C_N in WC-type niobium mononitride [P6̄m2, No. 187] (-0.5% (0001) epitaxial strain, dopant fraction 1/27) was studied in PW91 (remark: doubtful: it includes the strain energy of another functional's geometry), where its substitution energy equals 2.07 eV.

In2GaAlO6 [Cm] was studied in PBEsol, where its mean electron mass equals 0.21 m_e.

Within PBE, tetragonal ordered Ba₀.₅Sr₀.₅Cu₂O₂ [I4̄m2, No. 119] is found to have a mean electron mass of 0.39 m_e.

Within LDA, the (100) surface of ZrTiSi2 [Pmn21] (3.7 Å film) is found to have a surface energy of 2.27 J/m2.

Within r²SCAN, trigonal ScSbGe₂Se₅ [P3m1, No. 156] (remark: doubtful: it includes the strain energy of another functional's geometry) is found to have an energy of mixing from Sc2Ge2Se5 and Sb2Ge2Se5 in the P-3m1 structure of -6.610 meV/atom.

Neutral Va_Mg in orthorhombic magnesium metasilicate perovskite (vs. pure elements, 40 atoms/cell) was studied in PBEsol+D3 (remark: doubtful: it includes the strain energy of another functional's geometry), where its defect formation energy equals 8.87 eV.

Within PBE+D3(BJ), monoclinic ordered ZrSSe₀.₅Te₀.₅ [Pm, No. 6] is found to have a lattice constant a of 6.111 Å, a lattice constant b of 3.712 Å, a lattice constant c of 6.450 Å, a density of 5.143 g/cm³, a mean distance to the nearest neighbour of 2.628 Å and a β of the conventional cell of 90.12 °.

A (101̄1) slab of rhombohedral GST124 [R3̄m, No. 166] (11.0 Å slab) was studied in PBEsol, where its surface energy equals 0.36 J/m2.